trigonal GaCu2Ni3 (P-3m1, No. 164) | PBEsol | density of states within about 0.4 eV of the Fermi level 0.510 states/eV per atom
monoclinic Mo2Y2Ge2C (C2/m, No. 12), (100) face, 13.7 Å thin film | PBEsol | density of states within about 0.2 eV of the Fermi level 0.473 states/eV per atom